r²SCAN on r²SCAN+rVV10 geometries gives a surface Ru atom (bonded to H, O and 9 Ru; 1.1 Å below the adsorbate-free surface's top heavy atom) beside the adsorbed product of the step NH3 → NH2* + H* (NH3 dissociates at a bond to H) on Ru(0001)-(2×2) with 0.25 ML of O in hcp sites (coverage 0.99 per nm²) (remark: the product may have lower forms) a ground-state QTAIM charge of Ru of 0.28 e and an atoms-in-molecules (AIM) charge on Ru with the core vacancy present and its charge counted of -0.04 e.